DFT results

Q: What does CHGNet 0.3.0 (machine-learned potential) give for a sheet of Ga2TeSe (remark: doubtful: the cell and its end members may not have kept one structure)?
A: The mixing energy relative to isostructural GaSe and GaTe sheets is 11.08 meV per atom.

Task: estimate the r²SCAN result for a nanosheet of Ga6 Se1 Te5 (remark: doubtful: it includes the strain energy of another functional's geometry).
Answer: mixing energy relative to isostructural GaSe and GaTe sheets 5.854 meV per atom